CuScSe2 (P3m1) was studied in DD-r²SCANH with spin-orbit coupling, where its excess of the least direct gap over the band gap by DD-r2SCANH equals 0.59 eV.

Cs$_{2}$(IO$_{3}$)I (R3m) was studied in DD-r²SCANH with spin-orbit coupling, where its excess of the least direct gap over the band gap by DD-r2SCANH equals 0.03 eV.

BaLa$_{2}$O$_{2}$F$_{4}$ (P-3m1) was studied in DD-r²SCANH with spin-orbit coupling, where its excess of the least direct gap over the band gap by DD-r2SCANH equals 0.00 eV.

tetragonal BiOCl (P4/nmm) was studied in DD-r²SCANH with spin-orbit coupling, where its excess of the least direct gap over the band gap by DD-r2SCANH equals 0.51 eV.

Within DD-r²SCANH with spin-orbit coupling, thallium calcium chloride (TlCaCl$_{3}$) (Pnma) is found to have an excess of the least direct gap over the band gap by DD-r2SCANH of 0.05 eV.

Within DD-r²SCANH, LiBeSi3N5 (P21) is found to have an excess of the least direct gap over the band gap by DD-r2SCANH of 0.05 eV.

tetragonal silicon(IV) sulfide was studied in DD-r²SCANH, where its excess of the least direct gap over the band gap by DD-r2SCANH equals 0.14 eV.

Within DD-r²SCANH, β-scandium oxide hydroxide is found to have an excess of the least direct gap over the band gap by DD-r2SCANH of 0.11 eV.

Within DD-r²SCANH with spin-orbit coupling, Hg(BF$_{4}$)F (C2/c) is found to have an excess of the least direct gap over the band gap by DD-r2SCANH of 0.17 eV.

Within DD-r²SCANH with spin-orbit coupling, SrCl$_{2}$·2H$_{2}$O (C2/c) is found to have an excess of the least direct gap over the band gap by DD-r2SCANH of 0.00 eV.

Within DD-r²SCANH with spin-orbit coupling, CaSbO2I (Cmmm) is found to have an excess of the least direct gap over the band gap by DD-r2SCANH of 0.51 eV.

Within DD-r²SCANH with spin-orbit coupling, trigonal yttrium oxide fluoride is found to have an excess of the least direct gap over the band gap by DD-r2SCANH of 0.00 eV.

Within DD-r²SCANH with spin-orbit coupling, Y2O2(SO4) (C2/c) is found to have an excess of the least direct gap over the band gap by DD-r2SCANH of 0.06 eV.

SiP2O7 (P63/m) was studied in DD-r²SCANH, where its excess of the least direct gap over the band gap by DD-r2SCANH equals 0.00 eV.

CuKrI (P4/nmm) was studied in DD-r²SCANH with spin-orbit coupling, where its excess of the least direct gap over the band gap by DD-r2SCANH equals 0.00 eV.

Within DD-r²SCANH with spin-orbit coupling, TlPb2Cl7 (C2/m) is found to have an excess of the least direct gap over the band gap by DD-r2SCANH of 0.00 eV.